Relaxed structures from a DFT study of an extra F atom in amorphous Ta50C25N25

They can include metastable forms, forms that only their symmetry keeps from distorting, and reference structures, such as a clean host or a free molecule. Many lattices were held, and may come from another functional. Learned potentials proposed many of the starting structures, and made any amorphous part.

A cell of the glass with one added F atom (28 C, 1 F, 28 N and 56 Ta atoms), relaxed in r2SCAN:
113
Lattice="11.2137 0.1837 -0.1675 0.1822 11.0135 0.0896 -0.1683 0.0916 11.1235" pbc="T T T"
C 10.207 0.224 0.016
Ta 7.121 5.268 -0.019
Ta 6.254 11.055 0.249
Ta 2.737 2.165 0.285
Ta 5.654 3.011 0.508
N 0.157 5.985 0.506
N 3.821 3.978 0.733
Ta 9.242 9.649 0.849
N 1.221 3.47 0.93
Ta 4.475 5.94 0.855
Ta 1.309 10.516 0.914
N 8.895 5.089 1.019
Ta 1.564 7.359 0.985
Ta 8.402 1.436 1.351
N 6.499 6.623 1.446
Ta 4.199 9.402 1.503
C 9.956 2.804 1.621
Ta 10.949 4.739 1.768
Ta 8.8 6.961 1.959
N 6.771 2.853 2.108
N 10.52 8.264 2.133
N 2.214 8.923 2.207
C 4.954 0.105 2.356
Ta 2.753 4.107 2.531
C 9.083 10.786 2.638
N 0.962 0.353 2.724
N 1.494 5.917 2.72
Ta 6.884 9.803 2.802
Ta 3.101 1.09 2.864
Ta 8.452 3.769 3.032
C 4.237 5.552 3.094
Ta 10.932 1.987 3.205
N 5.079 8.476 3.2
Ta 6.084 6.61 3.385
Ta 3.214 7.402 3.381
C 9.778 5.556 3.458
Ta 5.934 1.654 3.632
N 7.763 8.02 3.555
N 3.9 2.809 3.667
N 0.886 3.368 3.799
Ta 0.162 6.835 3.824
Ta 9.537 9.126 3.833
Ta 1.673 9.799 4.003
Ta 8.47 0.74 4.332
N 6.901 4.909 4.327
Ta 4.722 10.056 4.521
C 9.505 2.595 4.697
C 2.749 0.369 4.781
Ta 4.791 4.262 4.81
Ta 8.382 6.401 4.908
N 0.145 8.785 4.934
C 6.711 10.814 4.865
Ta 10.653 4.395 5.107
C 3.186 8.67 5.278
Ta 2.166 2.473 5.7
C 5.805 2.576 5.673
Ta 7.81 3.527 5.747
F 0.297 0.205 5.768
N 0.452 6.058 5.799
N 9.152 8.156 5.79
C 6.447 7.084 6.015
Ta 7.309 9.08 6.079
Ta 1.541 7.809 6.244
C 3.265 4.184 6.262
C 5.569 6.127 6.545
C 8.909 5.169 6.616
Ta 10.35 9.781 6.557
Ta 6.846 0.955 6.676
Ta 10.1 1.666 6.779
Ta 4.554 8.102 6.786
Ta 2.732 10.465 6.767
C 0.412 3.098 6.878
Ta 10.139 6.842 7.192
Ta 4.527 2.515 7.318
Ta 1.393 4.958 7.392
C 2.755 1.364 7.493
C 1.192 9.374 7.622
C 8.255 2.345 7.668
C 8.148 10.284 7.667
Ta 4.199 5.328 7.833
N 2.789 6.966 7.874
C 5.445 0.875 8.218
Ta 9.828 3.999 8.197
Ta 6.981 6.593 8.248
N 3.99 9.574 8.151
N 10.438 8.639 8.359
Ta 6.091 9.9 8.632
Ta 1.352 2.35 8.681
N 5.244 3.812 8.663
C 10.483 1.849 8.869
N 2.559 4.222 8.902
C -0.02 5.655 8.929
Ta 1.097 7.627 9.078
Ta 8.62 8.694 9.083
Ta 7.002 3.179 9.152
Ta 3.585 0.363 9.293
Ta 8.527 0.676 9.289
N 8.052 4.893 9.343
Ta 0.195 10.459 9.362
Ta 3.965 7.872 9.657
C 5.451 6.417 9.922
C 1.512 0.776 10.255
Ta 9.593 6.051 10.263
C 7.518 10.073 10.325
Ta 1.281 4.796 10.372
N 2.506 6.606 10.601
C 4.79 9.631 10.615
N 4.381 1.585 10.741
N 7.125 1.799 10.65
N 0.945 8.942 10.703
Ta 10.88 2.28 10.907
C 8.745 7.8 11.025
Ta 6.493 8.203 11.052

A cell of the glass with one added F atom (28 C, 1 F, 28 N and 56 Ta atoms), relaxed in r2SCAN:
113
Lattice="11.2137 0.1837 -0.1675 0.1822 11.0135 0.0896 -0.1683 0.0916 11.1235" pbc="T T T"
F 6.229 3.846 0.028
Ta 6.543 8.319 0.094
C 10.468 11.162 0.103
Ta 6.04 0.253 0.217
Ta 2.638 2.061 0.439
N 0.171 5.92 0.554
N 3.585 4.217 0.753
Ta 9.35 9.499 0.805
Ta 4.329 6.171 0.934
N 1.201 3.406 0.979
Ta 1.509 7.349 1.04
Ta 1.373 10.447 0.957
N 8.795 4.984 1.093
Ta 8.702 1.308 1.181
N 6.378 6.519 1.429
Ta 4.137 9.452 1.539
C 10.055 2.771 1.698
Ta 10.974 4.711 1.855
Ta 8.681 6.84 1.928
N 10.394 8.172 2.116
C 4.964 0.129 2.321
N 2.14 8.893 2.304
C 8.886 10.599 2.487
N 7.356 2.116 2.635
Ta 2.74 4.148 2.592
N 0.935 0.356 2.713
N 1.48 5.987 2.796
Ta 6.809 9.681 2.793
Ta 3.074 1.065 2.939
Ta 8.549 3.803 2.985
C 4.201 5.608 3.143
N 5.01 8.469 3.255
Ta 11.029 1.98 3.357
Ta 6.062 6.568 3.427
Ta 3.159 7.431 3.444
C 9.795 5.593 3.487
N 7.785 7.97 3.53
N 3.989 2.814 3.584
Ta 5.805 1.588 3.74
N 0.918 3.471 3.866
Ta 0.118 6.832 3.926
Ta 9.534 9.098 3.878
Ta 1.614 9.858 4.089
Ta 8.497 0.709 4.157
N 6.929 4.835 4.28
Ta 4.672 10.065 4.557
C 9.447 2.662 4.692
C 2.67 0.442 4.845
Ta 4.827 4.254 4.795
C 6.729 10.807 4.819
Ta 8.353 6.409 4.919
N 0.116 8.784 4.985
Ta 10.688 4.424 5.139
C 3.15 8.728 5.354
Ta 2.115 2.476 5.726
C 5.863 2.591 5.685
Ta 7.856 3.543 5.773
N 0.529 6.016 5.829
C 6.433 7.12 5.831
N 9.145 8.161 5.784
Ta 7.305 9.111 6.057
C 3.296 4.197 6.238
Ta 1.521 7.833 6.307
C 5.512 6.24 6.383
Ta 6.901 0.947 6.638
Ta 10.226 1.649 6.612
C 8.951 5.136 6.628
Ta 10.327 9.75 6.639
Ta 4.594 8.244 6.818
Ta 2.629 10.528 6.805
C 0.462 3.141 6.927
Ta 10.144 6.822 7.216
Ta 4.566 2.581 7.3
C 2.838 1.42 7.465
Ta 1.431 5.008 7.451
C 8.372 2.224 7.609
Ta 4.224 5.487 7.708
C 1.146 9.352 7.712
C 8.12 10.178 7.686
Ta 7.268 6.079 7.85
N 2.761 7.018 7.923
Ta 9.892 3.899 8.234
N 4.01 9.668 8.204
C 5.592 1.029 8.291
N 10.279 8.546 8.448
N 5.458 4.017 8.526
Ta 1.47 2.378 8.731
Ta 6.106 10.033 8.707
C 10.606 1.855 8.823
N 2.71 4.308 8.919
C 0.018 5.588 8.957
Ta 7.108 2.921 9.091
Ta 1.025 7.618 9.138
Ta 8.417 8.354 9.05
Ta 8.697 0.51 9.193
Ta 3.647 0.533 9.284
N 8.154 4.648 9.355
Ta 0.327 10.494 9.366
C 5.356 6.673 9.848
Ta 3.837 8.093 9.763
Ta 4.178 3.644 10.136
C 1.596 0.719 10.289
Ta 9.688 5.874 10.262
C 7.576 10.047 10.375
Ta 1.4 4.784 10.505
N 7.428 1.745 10.633
N 2.449 6.708 10.625
N 0.856 8.941 10.732
C 4.771 9.857 10.66
N 4.404 1.746 10.839
Ta 7.031 5.787 10.791
Ta 10.922 2.264 10.9
C 8.453 7.531 10.998

A cell of the glass after its guest was taken out (28 C, 28 N and 56 Ta atoms), relaxed in r2SCAN:
112
Lattice="11.2137 0.1837 -0.1675 0.1822 11.0135 0.0896 -0.1683 0.0916 11.1235" pbc="T T T"
Ta 6.529 8.222 0.052
C 10.473 11.169 0.1
Ta 6.016 0.258 0.163
Ta 2.753 2.151 0.383
N 0.173 5.942 0.53
Ta 9.325 9.514 0.782
N 3.673 4.158 0.865
N 1.237 3.436 0.962
Ta 4.366 6.122 0.967
Ta 1.502 7.375 1.027
Ta 1.403 10.458 0.951
N 8.808 4.964 1.111
Ta 8.708 1.312 1.182
N 6.413 6.496 1.494
Ta 4.146 9.45 1.499
C 10.068 2.772 1.7
Ta 10.965 4.726 1.815
Ta 8.665 6.839 1.935
N 10.373 8.162 2.095
C 4.956 0.139 2.27
N 2.142 8.915 2.29
C 8.882 10.588 2.479
N 7.363 2.109 2.649
Ta 2.73 4.139 2.634
N 0.943 0.381 2.691
N 1.474 5.991 2.786
Ta 6.798 9.676 2.761
Ta 3.063 1.088 2.907
Ta 8.553 3.793 2.994
C 4.18 5.619 3.218
N 4.997 8.473 3.232
Ta 11.032 1.987 3.358
Ta 3.138 7.456 3.444
C 9.806 5.58 3.487
Ta 6.035 6.578 3.477
N 7.777 7.989 3.546
N 3.998 2.809 3.591
Ta 5.794 1.583 3.722
N 0.935 3.449 3.901
Ta 0.112 6.825 3.924
Ta 9.534 9.095 3.869
Ta 8.496 0.709 4.146
Ta 1.585 9.865 4.074
N 6.927 4.818 4.295
Ta 4.649 10.08 4.524
C 9.446 2.652 4.706
C 2.646 0.452 4.836
Ta 4.828 4.239 4.803
C 6.718 10.804 4.796
Ta 8.35 6.398 4.91
N 0.108 8.786 5.003
Ta 10.671 4.414 5.165
C 3.132 8.757 5.349
Ta 2.123 2.488 5.737
C 5.856 2.559 5.672
Ta 7.844 3.51 5.793
C 6.435 7.127 5.842
N 9.148 8.143 5.781
N 0.508 6.02 5.85
Ta 7.306 9.107 6.022
C 3.297 4.205 6.243
Ta 1.518 7.844 6.32
C 5.506 6.253 6.363
Ta 6.907 0.922 6.638
Ta 10.226 1.643 6.62
C 8.946 5.125 6.617
Ta 10.299 9.737 6.665
Ta 4.574 8.251 6.824
Ta 2.595 10.568 6.817
C 0.445 3.139 6.929
Ta 10.159 6.8 7.218
Ta 4.62 2.607 7.298
C 2.866 1.47 7.5
Ta 1.472 4.974 7.471
C 8.351 2.22 7.625
Ta 4.222 5.503 7.719
C 1.125 9.361 7.718
C 8.119 10.161 7.681
Ta 7.271 5.964 7.806
N 2.779 7.061 7.925
Ta 9.843 3.911 8.217
N 3.982 9.704 8.179
C 5.597 1.024 8.283
N 5.58 4.069 8.369
N 10.265 8.499 8.458
Ta 1.395 2.352 8.706
Ta 6.102 10.008 8.692
C 10.544 1.868 8.854
N 2.834 4.337 8.985
C 0.011 5.589 8.955
Ta 8.394 8.359 9.028
Ta 1.014 7.632 9.14
Ta 8.694 0.515 9.183
Ta 7.077 2.939 9.152
Ta 3.641 0.504 9.258
N 8.171 4.643 9.399
Ta 0.371 10.551 9.355
Ta 3.858 8.029 9.722
C 5.229 6.416 9.976
Ta 4.452 4.009 10.232
C 1.612 0.792 10.319
Ta 9.668 5.883 10.281
Ta 1.366 4.784 10.436
C 7.557 10.033 10.375
N 2.434 6.708 10.637
C 4.771 9.813 10.628
N 7.393 1.754 10.692
N 4.461 1.921 10.693
N 0.831 8.961 10.726
Ta 10.947 2.273 10.911
Ta 6.961 5.549 10.9
C 8.379 7.454 10.942

A cell of the glass with one added F atom (28 C, 1 F, 28 N and 56 Ta atoms), relaxed in r2SCAN:
113
Lattice="10.9231 0.0665 -0.241 0.0669 10.9614 -0.185 -0.2429 -0.1852 11.2615" pbc="T T T"
Ta 9.992 6.757 -0.136
C 0.922 8.187 -0.139
Ta 8.032 10.788 -0.063
N 8.805 8.733 0
C 8.778 1.79 0.062
N 5.966 10.28 0.135
Ta 5.232 1.424 0.219
N 8.231 5.675 0.298
Ta 4.468 4.284 0.376
Ta 2.036 6.37 0.431
Ta 4.903 8.115 0.489
N 6.176 3.14 1.046
C 5.685 6.098 1.043
Ta 2.311 9.35 1.046
Ta 10.593 1.466 1.263
Ta 10.459 9.226 1.259
Ta 7.593 7.522 1.405
Ta 2.644 2.454 1.505
F 2.11 0.401 1.752
C 9.309 3.608 1.764
C 2.652 4.656 1.772
C 3.199 7.59 1.837
Ta 7.81 2.106 1.879
Ta 0.377 4.512 1.853
C 0.098 6.759 1.943
N 4.345 1.208 2.069
Ta 7.26 4.844 2.057
Ta 5.871 10.695 2.196
N 5.943 8.611 2.371
Ta 4.27 5.855 2.617
N 8.87 8.629 2.674
N 0.929 2.647 2.821
C 9.475 4.562 2.834
C 0.159 10.735 2.909
Ta 5.184 2.973 3.003
Ta 9.555 6.625 3.345
Ta 1.57 7.022 3.347
Ta 8.933 10.681 3.267
N 7.421 6.546 3.368
Ta 4.102 8.695 3.561
Ta 3.316 0.885 3.887
N 6.939 10.593 3.923
C 9.106 1.729 4.031
C 7.068 3.678 3.976
Ta 2.228 3.986 3.958
N 4.269 4.427 4.162
Ta 7.27 8.478 4.218
Ta 1.334 9.627 4.329
Ta 0.3 1.514 4.481
Ta 7.071 1.649 4.727
Ta 9.037 3.76 4.819
N 4.944 1.682 4.866
C 0.101 7.762 4.916
N 2.657 7.807 4.984
Ta 6.854 5.637 5.136
C 3.309 10.307 5.062
C 9.577 7.956 5.174
C 8.942 9.429 5.25
N 2.306 2.213 5.383
Ta 3.901 6.176 5.38
Ta 5.457 10.535 5.408
N 2.476 4.771 5.94
N 0.336 0.009 5.996
Ta 4.228 3.361 5.997
N 10.444 2.602 6.114
C 7.191 7.435 6.156
Ta 9.304 0.795 6.399
Ta 10.758 9.192 6.408
Ta 1.303 6.57 6.453
C 7.146 0.492 6.582
N 5.338 5.146 6.581
Ta 3.373 8.879 6.628
Ta 2.119 0.482 6.714
N 8.111 4.667 6.684
Ta 9.051 6.611 6.946
Ta 1.375 3.432 7.027
N -0.087 5.096 7.011
Ta 7.569 9.391 7.078
N 5.322 9.327 7.221
N 5.359 2.502 7.455
Ta 5.516 7.182 7.545
C 3.169 6.987 7.622
Ta 9.47 3.455 7.721
N 9.698 10.441 7.864
Ta 6.524 4.084 8.043
N 2.279 10.018 8.019
C 0.267 7.619 8.061
N 1.813 1.789 8.317
Ta 6.523 1.119 8.487
N 2.037 4.274 8.835
Ta 3.775 2.797 8.876
C 7.865 2.679 9.015
Ta 0.135 5.557 9.092
C 9.202 6.763 9.093
N 7.132 10.139 9.132
Ta 3.33 5.743 9.287
Ta 2.018 8.235 9.293
Ta 10.186 8.938 9.311
N 4.578 0.772 9.351
Ta 5.018 9.647 9.419
Ta 9.392 1.047 9.451
Ta 7.585 8.034 9.522
C 4.964 4.353 9.57
C 5.348 7.516 9.675
Ta 2.462 0.358 9.78
Ta 0.789 2.787 10.089
Ta 6.302 5.743 10.371
C 3.235 9.496 10.644
C 0.419 0.657 10.785
C 3.041 2.308 10.843
Ta 8.917 3.698 10.794
C 10.515 10.613 10.799
C 0.064 4.676 11.032

A cell of the glass with one added F atom (28 C, 1 F, 28 N and 56 Ta atoms), relaxed in r2SCAN:
113
Lattice="11.3473 -0.2219 0.231 -0.2221 11.0636 -0.0803 0.2305 -0.0804 10.8568" pbc="T T T"
Ta 1.25 8.009 0.115
C 4.118 10.517 0.128
Ta 5.804 3.169 0.221
N 10.42 0.635 0.276
Ta 10.098 6.569 0.33
C 7.955 2.341 0.452
N 4.719 4.955 0.716
Ta 2.947 6.018 0.926
Ta 6.592 5.989 0.932
Ta 7.695 8.922 0.883
Ta 10.564 9.655 1.04
C 0.653 5.946 1.13
Ta 2.272 10.312 1.175
C 8.65 5.161 1.299
C 3.203 8.173 1.265
Ta 8.699 0.651 1.546
Ta 0.293 1.741 1.547
N 4.24 2.494 1.451
N 5.906 7.885 1.613
N 9.248 8.008 2.143
C 0.822 8.998 2.07
Ta 4.956 9.727 2.127
Ta 10.469 4.222 2.254
Ta 7.635 3.367 2.404
N 7.198 10.371 2.482
N 1.763 0.766 2.579
Ta 4.673 4.21 2.679
C 10.393 -0.006 2.846
Ta 1.641 4.842 3.034
C 6.476 5.417 3.001
Ta 11.044 7.126 2.983
Ta 3.508 1.547 3.087
C 3.502 6.062 3.143
N 5.149 0.469 3.208
Ta 8.466 6.064 3.236
N 0.283 3.145 3.259
Ta 2.48 8.001 3.253
Ta 5.189 7.071 3.636
Ta 8.806 9.749 3.742
Ta 0.478 10.42 3.727
N 9.08 4.011 3.791
N 6.061 2.992 3.914
Ta 6.965 1.001 4.006
N 3.008 3.377 3.975
F 7.522 7.929 4.042
N 1.134 6.555 4.111
Ta 10.022 1.727 4.248
C 4.251 8.992 4.177
N 9.78 6.703 4.737
Ta 6.553 4.755 5.033
N 0.294 0.967 5.116
Ta 4.69 -0.1 5.203
C 8.66 0.194 5.277
Ta 1.189 2.966 5.29
C 5.112 8.774 5.385
C 4.643 5.391 5.494
Ta 4.311 3.07 5.626
Ta 2.621 5.838 5.561
Ta 0.101 7.726 5.598
Ta 9.465 4.739 5.678
C 0.817 9.728 5.989
C 6.158 1.209 6.074
N 10.291 2.813 6.078
N 7.791 3.561 6.09
Ta 8.378 7.599 6.114
Ta 2.832 8.872 6.102
Ta 10.107 10.257 6.28
Ta 6.924 10.187 6.4
Ta 1.951 0.591 6.464
C 1.042 4.732 6.63
Ta 8.322 1.724 6.722
Ta 5.239 7.074 6.653
N 1.757 7.287 6.734
C 11.209 5.316 6.889
C 6.999 5.879 6.963
C 3.572 10.647 7.036
C 9.988 8.278 7.287
C 8.375 5.829 7.388
C 1.112 2.172 7.578
N 7.051 8.519 7.607
Ta 4.907 1.254 7.805
C 4.76 3.547 7.809
Ta 2.606 3.698 7.867
Ta 6.871 3.908 7.906
Ta 10.873 3.301 8.021
N 7.791 0.195 8.213
Ta 10.157 6.391 8.328
Ta 0.296 9.317 8.344
N 8.754 2.851 8.516
Ta 2.701 6.981 8.526
N 10.319 10.755 8.454
Ta 8.636 9.423 8.695
C 4.851 6.983 8.791
Ta 6.998 6.843 8.934
Ta 3.027 10.065 9
N 0.493 7.353 9.227
Ta 0.825 1.01 9.342
Ta 4.733 4.98 9.458
Ta 9.191 1.091 9.58
N 2.649 5.044 9.628
N 5.656 1.618 9.75
N 10.645 4.758 9.694
Ta 6.042 10.789 9.788
C 6.933 4.785 9.884
C 8.79 7.552 9.995
C 1.226 10.043 10.243
Ta 8.796 3.962 10.364
C 9.735 8.556 10.386
Ta 0.94 4.209 10.459
N 7.95 10.559 10.528
Ta 4.809 8.228 10.563
Ta 3.723 1.428 10.678
N 1.794 2.309 10.696

A cell of the glass after its guest was taken out (28 C, 28 N and 56 Ta atoms), relaxed in r2SCAN:
112
Lattice="11.3473 -0.2219 0.231 -0.2221 11.0636 -0.0803 0.2305 -0.0804 10.8568" pbc="T T T"
Ta 1.233 8.013 0.116
C 4.101 10.527 0.142
Ta 5.803 3.179 0.226
N 10.409 0.628 0.296
Ta 10.11 6.529 0.323
C 7.972 2.35 0.467
N 4.726 4.973 0.71
Ta 2.955 6.03 0.921
Ta 6.615 5.997 0.896
Ta 7.64 8.951 0.89
C 0.66 5.935 1.13
Ta 10.537 9.639 1.069
C 3.189 8.181 1.25
Ta 2.249 10.316 1.172
C 8.653 5.185 1.29
N 4.246 2.507 1.455
Ta 8.701 0.658 1.582
Ta 0.28 1.754 1.558
N 5.874 7.897 1.59
C 0.814 8.989 2.075
Ta 4.933 9.74 2.121
Ta 10.448 4.25 2.291
N 9.214 8.055 2.252
Ta 7.628 3.417 2.387
N 7.18 10.368 2.509
N 1.753 0.776 2.579
Ta 4.686 4.242 2.68
C 10.381 -0.045 2.865
Ta 1.657 4.844 3.031
C 6.491 5.425 2.965
Ta 11.077 7.083 3.005
Ta 3.502 1.562 3.083
C 3.549 6.089 3.143
N 5.15 0.482 3.204
Ta 8.449 6.21 3.245
Ta 2.504 8.009 3.244
N 0.274 3.148 3.263
Ta 5.275 7.116 3.606
Ta 8.728 9.645 3.731
Ta 0.466 10.423 3.704
N 9.043 4.069 3.801
N 6.058 3.021 3.923
Ta 6.945 1.034 4.017
N 3.021 3.389 3.977
N 1.176 6.558 4.111
C 4.235 9.003 4.166
Ta 10.038 1.666 4.286
N 9.845 6.646 4.73
Ta 6.608 4.794 5.026
N 0.298 0.959 5.121
Ta 4.671 -0.086 5.2
C 8.656 0.172 5.277
Ta 1.186 2.975 5.29
C 5.114 8.81 5.357
C 4.689 5.411 5.488
Ta 2.656 5.836 5.549
Ta 4.355 3.076 5.613
Ta 0.105 7.711 5.62
Ta 9.488 4.731 5.687
Ta 8.342 7.523 6.015
C 0.824 9.719 5.983
C 6.153 1.203 6.072
N 10.295 2.797 6.093
N 7.792 3.543 6.08
Ta 2.83 8.877 6.119
Ta 6.926 10.153 6.34
Ta 10.109 10.247 6.28
Ta 1.946 0.59 6.466
C 1.059 4.733 6.628
Ta 5.276 7.115 6.637
Ta 8.311 1.709 6.73
N 1.776 7.27 6.727
C 11.223 5.312 6.905
C 7.003 5.852 6.97
C 3.574 10.656 7.04
C 9.965 8.274 7.266
C 8.384 5.799 7.389
N 7.06 8.48 7.533
C 1.114 2.168 7.591
Ta 4.91 1.258 7.811
C 4.764 3.547 7.803
Ta 2.618 3.698 7.857
Ta 6.878 3.894 7.903
Ta 10.881 3.304 8.029
N 7.765 0.146 8.206
Ta 10.152 6.393 8.32
Ta 0.295 9.323 8.34
N 8.759 2.824 8.52
Ta 2.703 6.986 8.526
N 10.303 10.734 8.465
Ta 8.619 9.392 8.684
C 4.851 6.983 8.769
Ta 6.996 6.838 8.912
Ta 3.021 10.07 9.005
N 0.495 7.361 9.217
Ta 0.813 1.01 9.356
Ta 4.741 4.986 9.448
Ta 9.185 1.065 9.59
N 2.651 5.038 9.615
N 10.66 4.757 9.71
N 5.663 1.624 9.754
Ta 6.031 10.787 9.801
C 6.938 4.781 9.869
C 8.755 7.523 10.03
C 1.202 10.041 10.24
Ta 8.796 3.951 10.356
C 9.689 8.528 10.434
Ta 0.955 4.209 10.472
Ta 4.797 8.239 10.54
N 7.939 10.571 10.547
Ta 3.726 1.435 10.68
N 1.785 2.296 10.726

A cell of the glass after its guest was taken out (28 C, 28 N and 56 Ta atoms), relaxed in r2SCAN:
112
Lattice="11.3473 -0.2219 0.231 -0.2221 11.0636 -0.0803 0.2305 -0.0804 10.8568" pbc="T T T"
Ta 1.214 8.023 0.098
C 4.084 10.539 0.081
Ta 5.819 3.2 0.228
N 10.444 0.663 0.254
Ta 10.111 6.462 0.321
C 7.993 2.367 0.433
N 4.752 5.018 0.705
Ta 7.46 8.978 0.809
Ta 2.966 6.043 0.903
Ta 6.697 6.025 0.88
Ta 10.558 9.706 0.988
C 0.68 5.916 1.109
C 3.165 8.187 1.229
Ta 2.256 10.309 1.176
C 8.709 5.11 1.286
Ta 8.706 0.686 1.542
Ta 0.321 1.772 1.529
N 4.277 2.522 1.46
N 5.817 7.917 1.57
C 0.785 8.988 2.046
Ta 4.85 9.763 2.146
Ta 10.481 4.229 2.244
Ta 7.654 3.424 2.379
N 7.18 10.417 2.442
N 1.755 0.769 2.563
Ta 4.703 4.277 2.674
C 10.366 0.01 2.803
Ta 1.705 4.841 3.006
C 6.522 5.41 2.953
Ta 11.173 7.039 2.996
Ta 3.506 1.559 3.073
C 3.59 6.134 3.123
N 5.148 0.487 3.215
N 0.324 3.145 3.233
Ta 8.477 6.232 3.224
Ta 2.549 8 3.237
Ta 5.453 7.162 3.621
Ta 8.674 9.691 3.724
Ta 0.38 10.408 3.654
N 9.114 4.001 3.787
N 6.076 3.016 3.901
Ta 6.958 1.047 4.005
N 3.046 3.399 3.962
N 7.614 7.967 3.981
N 1.208 6.537 4.128
Ta 10.038 1.73 4.229
C 4.256 8.991 4.192
N 9.89 6.646 4.71
Ta 6.606 4.769 5.012
N 0.296 0.958 5.077
Ta 4.719 -0.099 5.209
C 8.653 0.182 5.236
Ta 1.205 2.964 5.263
C 4.685 5.381 5.445
C 5.106 8.786 5.409
Ta 4.358 3.08 5.609
Ta 2.65 5.828 5.571
Ta 0.116 7.702 5.609
Ta 9.512 4.727 5.654
Ta 8.3 7.516 5.949
C 0.826 9.709 5.926
C 6.184 1.22 6.084
N 10.34 2.81 6.055
N 7.825 3.546 6.058
Ta 2.858 8.879 6.121
Ta 10.086 10.229 6.256
Ta 1.947 0.572 6.398
Ta 6.94 10.192 6.398
C 1.085 4.732 6.648
Ta 5.249 7.058 6.635
Ta 8.342 1.712 6.704
N 1.78 7.298 6.758
C 11.24 5.307 6.886
C 7.008 5.854 6.961
C 3.584 10.672 7.035
C 9.968 8.268 7.247
C 8.385 5.797 7.373
N 7.115 8.472 7.523
C 1.151 2.144 7.552
Ta 4.923 1.263 7.819
C 4.787 3.55 7.797
Ta 2.634 3.681 7.84
Ta 6.897 3.892 7.881
Ta 10.905 3.275 8.005
N 7.819 0.15 8.196
Ta 0.343 9.297 8.25
Ta 10.172 6.379 8.303
N 8.776 2.822 8.486
Ta 2.723 6.986 8.54
N 10.353 10.695 8.455
Ta 8.671 9.374 8.704
C 4.864 7.008 8.781
Ta 6.994 6.844 8.908
Ta 3.02 10.082 8.994
N 0.458 7.363 9.213
Ta 0.863 1.004 9.318
Ta 4.755 4.979 9.44
Ta 9.224 1.066 9.556
N 2.673 5.038 9.595
N 10.693 4.725 9.674
N 5.71 1.63 9.758
C 6.952 4.787 9.847
Ta 6.051 10.775 9.78
C 8.727 7.514 10.077
C 1.194 10.043 10.208
Ta 8.81 3.946 10.294
Ta 0.991 4.205 10.445
Ta 4.814 8.261 10.545
N 7.976 10.604 10.524
C 9.627 8.469 10.603
Ta 3.766 1.438 10.667
N 1.814 2.284 10.693

A cell of the glass with one added F atom (28 C, 1 F, 28 N and 56 Ta atoms), relaxed in r2SCAN:
113
Lattice="11.3473 -0.2219 0.231 -0.2221 11.0636 -0.0803 0.2305 -0.0804 10.8568" pbc="T T T"
Ta 5.778 3.16 0.225
Ta 1.226 8.038 0.151
C 4.094 10.518 0.176
N 10.395 0.627 0.289
Ta 10.086 6.534 0.293
C 7.93 2.333 0.443
N 4.713 4.969 0.72
Ta 2.934 6.034 0.926
Ta 6.594 5.982 0.909
Ta 7.704 8.922 0.892
C 0.642 5.959 1.114
Ta 10.546 9.663 1.056
Ta 2.24 10.35 1.209
C 8.64 5.152 1.283
C 3.177 8.195 1.265
Ta 8.68 0.652 1.539
N 4.209 2.509 1.474
Ta 0.306 1.701 1.569
N 5.893 7.876 1.605
N 9.237 8.008 2.141
C 0.804 9.019 2.085
Ta 4.923 9.712 2.145
Ta 10.441 4.214 2.234
Ta 7.625 3.365 2.394
N 7.182 10.362 2.495
N 1.758 0.747 2.664
Ta 4.663 4.205 2.674
C 10.397 0.01 2.876
Ta 11.039 7.126 2.938
Ta 1.596 4.823 2.982
C 6.48 5.394 2.971
Ta 3.479 1.576 3.148
C 3.48 6.079 3.097
N 5.101 0.471 3.205
N 0.271 3.116 3.237
Ta 8.462 6.059 3.224
Ta 2.489 8.038 3.252
Ta 5.22 7.061 3.559
Ta 8.8 9.786 3.742
N 9.067 3.98 3.793
Ta 0.551 10.378 3.812
N 6.029 2.993 3.935
Ta 6.933 0.996 4.004
N 2.974 3.435 4.026
N 1.131 6.56 4.08
F 7.505 7.935 4.051
Ta 9.975 1.742 4.217
C 4.274 8.947 4.226
N 9.76 6.716 4.7
Ta 6.587 4.744 5.005
N 0.274 0.949 5.137
Ta 4.684 -0.121 5.205
C 8.643 0.213 5.269
Ta 1.114 2.958 5.303
C 4.671 5.336 5.443
Ta 2.664 5.667 5.388
C 5.135 8.731 5.43
Ta 0.017 7.72 5.492
Ta 4.318 3.03 5.646
Ta 9.491 4.78 5.659
Ta 2.77 8.967 6.048
C 6.155 1.214 6.082
N 10.31 2.858 6.071
N 7.811 3.57 6.083
Ta 8.356 7.612 6.125
C 0.789 9.703 6.082
Ta 10.091 10.272 6.309
Ta 6.933 10.198 6.397
Ta 1.953 0.636 6.482
Ta 8.318 1.733 6.725
C 1.113 4.76 6.673
Ta 5.129 7.01 6.653
N 2.875 7.105 6.721
C 11.352 5.46 6.841
C 6.985 5.885 6.939
C 3.539 10.66 7.044
C 9.978 8.298 7.273
C 8.383 5.824 7.369
C 1.056 2.17 7.594
N 7.082 8.517 7.602
Ta 4.914 1.241 7.811
C 4.755 3.546 7.819
Ta 2.585 3.63 7.863
Ta 6.858 3.924 7.887
Ta 10.871 3.352 8.02
N 7.745 0.204 8.224
Ta 10.185 6.443 8.29
Ta 0.303 9.343 8.344
N 10.283 10.771 8.443
N 8.756 2.858 8.506
Ta 2.72 6.946 8.691
Ta 8.617 9.424 8.704
C 4.879 6.979 8.796
Ta 6.99 6.835 8.902
Ta 3.021 10.079 9.024
N 0.559 7.361 9.193
Ta 0.779 1.024 9.344
Ta 4.712 4.957 9.468
Ta 9.167 1.093 9.58
N 2.607 5.041 9.629
N 10.63 4.794 9.661
N 5.59 1.619 9.762
C 6.926 4.769 9.875
Ta 6.01 10.814 9.864
C 8.793 7.557 9.974
C 1.224 10.057 10.248
Ta 8.791 3.954 10.349
C 9.741 8.555 10.387
Ta 0.908 4.195 10.46
N 7.944 10.545 10.531
Ta 4.801 8.218 10.562
Ta 3.657 1.453 10.72
N 1.771 2.324 10.693
